First-principles data

An In atom (bonded to 6 O; to 5 O without the defect; 2.83 Å from the defect) at interstitial H (charge -1; as a hydroxyl; nearest metals Zn at 2.5 Å, Ga at 2.8 Å, In at 2.8 Å, In at 3.0 Å and In at 3.0 Å) in a-In–Ga–Zn–O with cation ratio In:Ga:Zn = 2:1:1 was studied in HSE06 on r2SCAN geometries (remark: such values missed their lab check, which had only other elements; a learned potential made the glass; it may ionize in a larger cell; metals trap two of the electrons, and in HSE06 such forms are almost never as stable as charge +1), where its quadrupole coupling C_Q of ¹¹⁵In equals -133 MHz.